DFT results

Formula & Space group & System & Theory & Remark & Result \\
\hline
(110)-oriented RhCoZnAl surface & No. 216 & film 4.1 angstroms in thickness & HSE06 & - & mean density of states in a window of roughly ±0.2 eV centred on E_F 0.373 states/eV per atom; near-E_F spin polarization 9.11 %; largest on-site spin moment 1.923 μ_B \\
Ti2Sn & No. 194 & Sb-for-Sn substitution (Sb_Sn), on 1 of 12 sublattice sites & rMS-RPBEl & doubtful: the average over energy may be far from the value at the Fermi level itself, and can even change the other way & mean density of states in a window of roughly ±0.4 eV centred on E_F 0.888 states/eV per atom \\
lithium metasilicate & No. 36 & B-for-Si substitution (B_Si), on 1 of 6 sublattice sites & WC & doubtful: it includes the strain energy of another functional's geometry & substitution energy E_sub 3.29 eV \\
(11-20)-oriented SrPdF6 surface & No. 166 & film 3.6 angstroms in thickness & HSE06 & - & calculated band gap 4.46 eV \\
Ti5Si2N3 & No. 71 & - & PBEsol & - & crystal density 4.731 g cm⁻³; average distance from each atom to its closest neighbor 2.116 angstrom; cell length a 2.933 angstrom; length of lattice vector b 4.500 angstrom; lattice parameter c 17.95 angstrom; mean nearest-neighbour (NN) distance of silicon for a coordination number of 6 2.710 angstrom \\
ScNbO4 & C2/c & (010) surface, 5.2 Å film & HSE06 & doubtful: the cells may differ in a second way, such as a distortion that only some of them made, so their differences needn't come from the stated change & surface energy γ 1.01 J/m2 \\
In8Te4Se3S & P3m1 & - & rVV10 & - & calculated gap between the highest occupied and lowest unoccupied levels 0.028 eV \\
Mn2Al5 & No. 166 & - & BLYP & - & mean density of states in a window of roughly ±0.4 eV centred on E_F 0.412 states/eV per atom \\